{"formula": "(0001)-oriented AlN with three-quarters of a monolayer of fluorine atoms, referenced to the topmost aluminum layer", "case": "surface Al atom (bonded to 3 N and F; 1.8 Å below the adsorbate-free surface's top heavy atom) beside intact adsorbed HfCl4, surface coverage 1.00 nm⁻²", "xc": "r²SCAN+rVV10", "remark": "the slab has an unscreened polarization field; a bond of the surface opens", "d_min(Al–N) [Å]": 1.86, "longest Al–N bond length [Å]": 1.91, "d(Al–F) [Å]": 1.92}